Computed values

With rev-vdW-DF2, we obtain for SiHCl3 adsorbed on Ni/Si-terminated NiSi(111) precovered with 8.6 CO per nm² (1.16 nm² cell) (remark: the surface itself rearranges) a longest Cl-Si bond length within the adsorbate of 2.07 Å and a Si-H bond length within the adsorbate of 1.47 Å.